Simulation summary

tetragonal Li3MnC (P4/nmm, tetragonal) / DFT (r2SCAN) / calculated density 2.31 g/cm³ / E_hull (compound itself excluded from the hull) 116 meV per atom / cohesive energy (E_coh) 3.05 eV per atom / total density of states (TDOS) at E_F 0.33 per eV per atom
rhombohedral Y4InN5 (R-3m, rhombohedral) / DFT (r2SCAN) / calculated density 6.31 g/cm³ / E_hull (compound itself excluded from the hull) 33 meV per atom / cohesive energy (E_coh) 5.84 eV per atom
tetragonal SrTa2P2 (I4/mmm, tetragonal) / DFT (r2SCAN) / calculated density 8.24 g/cm³ / cohesive energy (E_coh) 5.77 eV per atom / total density of states (TDOS) at E_F 0.358 per eV per atom
rhombohedral MgAl2ZrN4 (R-3m, rhombohedral) / DFT (r2SCAN) / calculated density 4.18 g/cm³ / E_hull (compound itself excluded from the hull) 185 meV per atom / cohesive energy (E_coh) 5.65 eV per atom
trigonal Ag3ZrNbS5 (P3m1, trigonal) / r2SCAN+rVV10 / calculated density 5.65 g/cm³ / E_hull (compound itself excluded from the hull) 187 meV per atom / cohesive energy (E_coh) 4.53 eV per atom / total density of states (TDOS) at E_F 0.30 per eV per atom
tetragonal Si2BAs (P-42c, tetragonal) / DFT (r2SCAN) / calculated density 3.62 g/cm³ / E_hull (compound itself excluded from the hull) 41 meV per atom / total density of states (TDOS) at E_F 0.04 per eV per atom
monoclinic Ag2Hg2GeO5 (C2, monoclinic) / r2SCAN+rVV10 / calculated density 8.48 g/cm³ / E_hull (compound itself excluded from the hull) 31 meV per atom / cohesive energy (E_coh) 3.39 eV per atom
cubic Mg4Pd7Sb4 (P-43m, cubic) / DFT (r2SCAN) / calculated density 8.22 g/cm³ / cohesive energy (E_coh) 3.64 eV per atom / total density of states (TDOS) at E_F 0.304 per eV per atom
rhombohedral Ge2SbTe2 (R3m, rhombohedral) / vdW-DF3-opt2 / calculated density 6.15 g/cm³
monoclinic CuMgV2O6 (P21/c, monoclinic) / r2SCAN+U / calculated density 4.33 g/cm³ / E_hull (compound itself excluded from the hull) 19 meV per atom
triclinic WSbO5 (P-1, triclinic) / r2SCAN+rVV10 / calculated density 7.37 g/cm³ / E_hull (compound itself excluded from the hull) 24 meV per atom / cohesive energy (E_coh) 5.62 eV per atom
orthorhombic LaMgNiN3 (Pmmn, orthorhombic) / DFT (r2SCAN) / calculated density 5.36 g/cm³ / E_hull (compound itself excluded from the hull) 292 meV per atom / cohesive energy (E_coh) 4.60 eV per atom / total density of states (TDOS) at E_F 0.40 per eV per atom
monoclinic Mn13Pd7Ga (C2, monoclinic) / DFT (r2SCAN) / calculated density 8.22 g/cm³ / E_hull (compound itself excluded from the hull) 19 meV per atom / cohesive energy (E_coh) 3.88 eV per atom / total density of states (TDOS) at E_F 0.53 per eV per atom
orthorhombic La3ScGe3 (Pnma, orthorhombic) / DFT (r2SCAN) / calculated density 6.12 g/cm³ / E_hull (compound itself excluded from the hull) 97 meV per atom / cohesive energy (E_coh) 4.80 eV per atom / total density of states (TDOS) at E_F 0.46 per eV per atom
YNiSi (P-6m2) / DFT (PBEsol) / calculated density 5.61 g/cm³ / E_hull (compound itself excluded from the hull) 46 meV per atom / total density of states (TDOS) at E_F 0.81 per eV per atom
orthorhombic Mn2GeSe5 (C2221, orthorhombic) / r2SCAN+rVV10 / calculated density 4.97 g/cm³ / E_hull (compound itself excluded from the hull) 131 meV per atom / cohesive energy (E_coh) 3.53 eV per atom
alpha-CuInSe2 / r2SCAN+rVV10 / calculated density 5.77 g/cm³ / E_hull (compound itself excluded from the hull) -33 meV per atom / cohesive energy (E_coh) 3.58 eV per atom [experiment: density 5.77 g/cm³ (chalcopyrite), cohesive energy 3.239 eV per atom (heat of atomization)]
triclinic Cs4BiCu6SbF22 (P1, triclinic) / r2SCAN+U / calculated density 4.90 g/cm³ / E_hull (compound itself excluded from the hull) 27 meV per atom
tetragonal MoCr2Mn2 (I4/mmm, tetragonal), nonmagnetic calculation / r2SCAN+rVV10 / calculated density 8.72 g/cm³ / cohesive energy (E_coh) 3.76 eV per atom / total density of states (TDOS) at E_F 0.946 per eV per atom
SrLaFeMoO6 (P21) / r2SCAN+U / calculated density 6.18 g/cm³ / E_hull (compound itself excluded from the hull) 32 meV per atom
Ti5MoAl2 (Amm2) / DFT (r2SCAN) / calculated density 4.96 g/cm³ / cohesive energy (E_coh) 4.84 eV per atom / total density of states (TDOS) at E_F 0.74 per eV per atom
triclinic Mg3RuO5 (P-1, triclinic) / DFT (r2SCAN) / calculated density 4.47 g/cm³ / E_hull (compound itself excluded from the hull) 52 meV per atom / cohesive energy (E_coh) 5.18 eV per atom
SrCr3Si (Pmmn) / DFT (r2SCAN) / calculated density 4.81 g/cm³ / E_hull (compound itself excluded from the hull) 43 meV per atom / cohesive energy (E_coh) 3.56 eV per atom / total density of states (TDOS) at E_F 0.15 per eV per atom
tetragonal Sc2Si (P4/mbm, tetragonal) / DFT (r2SCAN) / calculated density 3.04 g/cm³ / E_hull (compound itself excluded from the hull) 325 meV per atom / cohesive energy (E_coh) 4.64 eV per atom / total density of states (TDOS) at E_F 0.62 per eV per atom
orthorhombic Fe2Se3 (Pmmn, orthorhombic) / r2SCAN+rVV10 / calculated density 4.88 g/cm³ / cohesive energy (E_coh) 3.90 eV per atom
monoclinic P12O25 (P21/m, monoclinic) / r2SCAN+rVV10 / calculated density 2.86 g/cm³ / E_hull (compound itself excluded from the hull) 25 meV per atom / cohesive energy (E_coh) 5.10 eV per atom
trigonal FeIn4Si5 (P3m1, trigonal) / DFT (r2SCAN) / calculated density 5.16 g/cm³
triclinic Sr6(O2)7 (P-1, triclinic) / DFT (r2SCAN) / calculated density 4.19 g/cm³ / E_hull (compound itself excluded from the hull) 63 meV per atom / cohesive energy (E_coh) 4.35 eV per atom
Ti11B18C2 (R-3m) / DFT (r2SCAN) / calculated density 4.57 g/cm³ / E_hull (compound itself excluded from the hull) 4 meV per atom / cohesive energy (E_coh) 6.84 eV per atom / total density of states (TDOS) at E_F 0.14 per eV per atom
tetragonal La4FeCo2NiSi4 (P-42m, tetragonal) / DFT (r2SCAN) / calculated density 6.17 g/cm³ / E_hull (compound itself excluded from the hull) 30 meV per atom / cohesive energy (E_coh) 5.06 eV per atom / total density of states (TDOS) at E_F 0.30 per eV per atom
orthorhombic La2MnIrN4 (Pnma, orthorhombic) / DFT (r2SCAN) / calculated density 8.38 g/cm³ / E_hull (compound itself excluded from the hull) 43 meV per atom / cohesive energy (E_coh) 5.64 eV per atom / total density of states (TDOS) at E_F 0.15 per eV per atom
trigonal Y2MnNi3 (P-3m1, trigonal) / DFT (r2SCAN) / calculated density 7.05 g/cm³ / E_hull (compound itself excluded from the hull) 76 meV per atom / cohesive energy (E_coh) 4.51 eV per atom / total density of states (TDOS) at E_F 0.65 per eV per atom